Formula; Symmetry; Functional; Single-crystal elastic constant C11 [GPa]; Single-crystal elastic constant C12 [GPa]; Single-crystal elastic constant C13 [GPa]; Single-crystal elastic constant C33 [GPa]; Single-crystal elastic constant C44 [GPa]; Single-crystal elastic constant C14 [GPa]
rhombohedral Ca₃Pd₂Zn₇; R3̄m, No. 166; DFT-r2SCAN; 101; 49.6; 47.2; 126; 26.5; 2.0